DFT results

At the r2SCAN+rVV10 level, monoclinic MgPb3Sn2Te6 (magnesium lead tin telluride) in C2/m (at 4 GPa) shows a calculated band gap of 0.52 eV.